First-principles data

Compound	Symmetry	System	Theory	Remark	Result
BaP	P-62m	constrained to the CaP lattice	LDA	-	density of states within about 0.4 eV of the Fermi energy 0.382 states/eV per atom
Sr4Pt	P2/m	-	LDA	-	density of states within about 0.4 eV of the Fermi energy 0.775 states/eV per atom
Ca4MnFeN4	Cm	-	SOGGA	not the ground state	density of states within about 0.4 eV of the Fermi energy 0.464 states/eV per atom; electron spin polarization in an energy window around EF 19.11 %; largest atomic spin magnetic moment 1.719 Bohr magnetons; mixing energy relative to Ca2FeN2 and Ca2MnN2 in the C2/m structure -1.580 meV atom⁻¹
Mg2Ni	C2/m	-	r²SCAN	-	density of states within about 0.4 eV of the Fermi energy 0.471 states/eV per atom; highest Γ-point phonon frequency of the simulation cell 312.9 cm^-1
Ta2CO	P4/mmm	-	HSE06	-	density of states within about 0.4 eV of the Fermi energy 0.347 states/eV per atom
Pd5Ge7	I4mm	-	r²SCAN	-	density of states within about 0.4 eV of the Fermi energy 0.358 states/eV per atom
CoCu5Al6	C2/m	-	PBEsol	-	density of states within about 0.4 eV of the Fermi energy 0.240 states/eV per atom; highest Γ-point phonon frequency of the simulation cell 343.9 cm^-1
IrPt2	C2/m	-	PBEsol+SOC	-	density of states within about 0.4 eV of the Fermi energy 1.380 states/eV per atom
La4Pt2SiGe5	Fmm2	-	r²SCAN	-	density of states within about 0.4 eV of the Fermi energy 0.427 states/eV per atom; highest Γ-point phonon frequency of the simulation cell 352.0 cm^-1; mixing energy relative to La2PtGe3 and La2PtSi3 in the Pmm2 structure 0.303 meV atom⁻¹
MgLaSc2Pt2	C2/m	-	PBEsol	-	density of states within about 0.4 eV of the Fermi energy 0.794 states/eV per atom
TaFeNiAl	I-4m2	-	HSE06	-	density of states within about 0.4 eV of the Fermi energy 0.172 states/eV per atom; electron spin polarization in an energy window around EF 69.27 %; largest atomic spin magnetic moment 1.674 Bohr magnetons
Ta2Nb2V2AsP5	Cm	-	PBEsol	-	density of states within about 0.4 eV of the Fermi energy 0.315 states/eV per atom; mixing energy relative to Ta2Nb4AsP5 and Ta2V4AsP5 in the Cm structure 13.59 meV atom⁻¹
Pt3RhCu2Al6	I4mm	under biaxial strain of +2% in the (001) plane	vdW-DF2	-	density of states within about 0.4 eV of the Fermi energy 0.376 states/eV per atom; half-trace of the in-plane stress tensor (compression negative) 2.822 GPa
MoGeO2	C2/m	constrained to the MoSnO2 lattice	MS0	-	density of states within about 0.4 eV of the Fermi energy 0.440 states/eV per atom; largest atomic spin magnetic moment 2.079 Bohr magnetons
Ni3PtSi8	Pm-3m	-	LDA (VWN)	-	density of states within about 0.4 eV of the Fermi energy 0.286 states/eV per atom
AgNi2Ga	P4/mmm	-	PBEsol	-	density of states within about 0.4 eV of the Fermi energy 0.532 states/eV per atom; highest Γ-point phonon frequency of the simulation cell 273.0 cm^-1
ordered Pd3Te0.5Se1.5	R3	-	r²SCAN	-	density of states within about 0.4 eV of the Fermi energy 0.376 states/eV per atom; highest Γ-point phonon frequency of the simulation cell 209.7 cm^-1; mixing energy relative to Pd3Te2 and Pd3Se2 in the R32 structure 1.846 meV atom⁻¹
TaMo2AlB8	P6/mmm	-	HSE06	-	density of states within about 0.4 eV of the Fermi energy 0.251 states/eV per atom
La2Ag4ZnIn3	Amm2	-	HSE06	doubtful: this method may have relaxed the cell to another structure than the given one	density of states within about 0.4 eV of the Fermi energy 0.486 states/eV per atom
Cu9Sn2Rh	Immm	-	PBEsol	-	density of states within about 0.4 eV of the Fermi energy 0.435 states/eV per atom; Hill-averaged shear modulus GH 39.58 GPa; Young's modulus E in the Hill approximation 108.8 GPa; highest Γ-point phonon frequency of the simulation cell 228.6 cm^-1; mixing energy relative to Cu3Sn and Cu3Rh in the I4/mmm structure -14.09 meV atom⁻¹; isotropic Poisson ratio (VRH) 0.375
LaCoNiGa5	Imm2	-	SG4	-	density of states within about 0.4 eV of the Fermi energy 0.425 states/eV per atom
TaZrVN3	P3	-	PBEsol	-	density of states within about 0.4 eV of the Fermi energy 0.335 states/eV per atom; Hill-averaged shear modulus GH 152.3 GPa; Young's modulus E in the Hill approximation 384.6 GPa; elastic constant C11 469.3 GPa; elastic constant C12 198.6 GPa; elastic constant C13 130.3 GPa
KHg2-type SrAl2	-	-	PBEsol	-	density of states within about 0.4 eV of the Fermi energy 0.360 states/eV per atom; ⟨ρλ⟩ (orientational average) 40.65 10⁻¹⁶ Ω m²
NbAu4	C2/m	-	WC	-	density of states within about 0.4 eV of the Fermi energy 0.762 states/eV per atom